DFT results

DFT (PBEsol) run on CSi3O8 (C2, no. 5) finished: Hill shear modulus = 49.26 GPa, Young's modulus E in the Hill approximation = 97.74 GPa
DFT (PBE) run on LiTaO3 (lithium metatantalate) (Cmcm, no. 63) finished: Hill shear modulus = 21.86 GPa, Young's modulus E in the Hill approximation = 59.32 GPa, ν (Hill average) = 0.357, speed of sound (longitudinal, polycrystalline) = 4.252 km s⁻¹, transverse acoustic velocity vT in polycrystalline form = 2.005 km s⁻¹ [experimental value: LiTaO3 (R3c): Young's modulus 200 GPa (approximate value), longitudinal speed of sound 6.16 km/s, transverse speed of sound 3.6 km/s; LiTaO3 (trigonal, R3c): shear modulus 92.02 GPa (298 K, Hill average of single-crystal elastic constants), Poisson's ratio 0.207 (298 K, Hill average of single-crystal elastic constants)]
PET-OMat-S (machine-learned potential) run on ordered Mg0.5Cd0.5CuO2 (Pm, no. 6) finished: Hill shear modulus = 20.58 GPa, Young's modulus E in the Hill approximation = 57.84 GPa, ν (Hill average) = 0.406, speed of sound (longitudinal, polycrystalline) = 4.940 km s⁻¹, transverse acoustic velocity vT in polycrystalline form = 1.969 km s⁻¹, elastic Debye temperature θD = 283.8 K
rigid-ion Morse (force field) run on ordered Mg0.2Zn0.8O (I-4m2, no. 119) finished: Hill shear modulus = 36.24 GPa, Young's modulus E in the Hill approximation = 100.4 GPa, single-crystal elastic constant C11 = 216.3 GPa, single-crystal elastic constant C12 = 83.13 GPa, single-crystal elastic constant C13 = 135.4 GPa, single-crystal elastic constant C33 = 163.8 GPa